Calculated properties

Calculations on O3 Rb2 V1 (space group Cmcm) with r2SCAN+U yield a total magnetic moment per atom of 0.00 Bohr magnetons per atom.
With DFT-r2SCAN, we obtain for Co2PdPt2 (space group P41212) a total magnetic moment per atom of 1.07 Bohr magnetons per atom.
Calculations on KLaTc2O6 (space group P4/mmm) with DFT-r2SCAN yield a total magnetic moment per atom of 0.00 Bohr magnetons per atom.
Calculations on Ca5 I2 O12 (space group P1) with DFT-PBE yield a total magnetic moment per atom of 0.00 Bohr magnetons per atom.
Calculations on Al2 H7 K1 (space group P-1) with DFT-r2SCAN yield a total magnetic moment per atom of 0.00 Bohr magnetons per atom.
Calculations on A-type Eu2O3 with r2SCAN+rVV10 yield a total magnetic moment per atom of 2.40 Bohr magnetons per atom.
Calculations on Ca1 Ge1 Ru1 (space group P4/nmm) with DFT-PBEsol yield a total magnetic moment per atom of 0.00 Bohr magnetons per atom.
With DFT-r2SCAN, we obtain for Ga1 Rh1 Ti1 (space group P6_3/mmc) a total magnetic moment per atom of 0.00 Bohr magnetons per atom.
With DFT-r2SCAN, we obtain for ordered BaIrSb0.5As0.5 (space group Pmc2_1) a total magnetic moment per atom of 0.00 Bohr magnetons per atom.
With DFT-r2SCAN, we obtain for Co1 Fe2 Se4 (space group P2/c) a total magnetic moment per atom of 0.00 Bohr magnetons per atom.
Calculations on CuNiF5 (space group P-1) with r2SCAN+U yield a total magnetic moment per atom of 0.00 Bohr magnetons per atom.
Calculations on Co3 Fe3 Ta2 (space group P-4m2) with DFT-r2SCAN yield a total magnetic moment per atom of 1.55 Bohr magnetons per atom.
Calculations on RbTaSe3 (space group P63mc) with r2SCAN+rVV10 yield a total magnetic moment per atom of 0.00 Bohr magnetons per atom.
Calculations on Nb7 Sb1 (space group P4/mmm) with DFT-PBE yield a total magnetic moment per atom of 0.00 Bohr magnetons per atom.
With DFT-r2SCAN, we obtain for Co3 Cr1 K1 O8 (space group Cm) a total magnetic moment per atom of 0.00 Bohr magnetons per atom.
Calculations on Ge1 Ir1 Li1 O4 (space group Imma) with DFT-PBEsol yield a total magnetic moment per atom of 0.00 Bohr magnetons per atom.
With r2SCAN+rVV10, we obtain for AgAuSe2 (space group C2/m) a total magnetic moment per atom of 0.00 Bohr magnetons per atom.
Calculations on Cs1 Mn1 O2 (space group I4_1/amd) with r2SCAN+U yield a total magnetic moment per atom of 1.00 Bohr magnetons per atom.
With r2SCAN+U, we obtain for Ba2 Ga1 Mn1 O5 (space group Imma) a total magnetic moment per atom of 0.44 Bohr magnetons per atom.
Calculations on NaLi2AgS2 (space group Ibam) with DFT-PBE yield a total magnetic moment per atom of 0.00 Bohr magnetons per atom.
Calculations on B8 Lu1 Sc1 (space group Pmc2_1) with DFT-r2SCAN yield a total magnetic moment per atom of 0.00 Bohr magnetons per atom.
With DFT-r2SCAN, we obtain for Be2 Li1 O4 Y1 (space group I-4) a total magnetic moment per atom of 0.00 Bohr magnetons per atom.
Calculations on Hf1 Sb5 U3 (space group P6_3/mcm) with r2SCAN+rVV10 yield a total magnetic moment per atom of 0.89 Bohr magnetons per atom.
Calculations on Bi1 Ca2 F7 (space group I4/mmm) with DFT-HSE06 yield a total magnetic moment per atom of 0.00 Bohr magnetons per atom.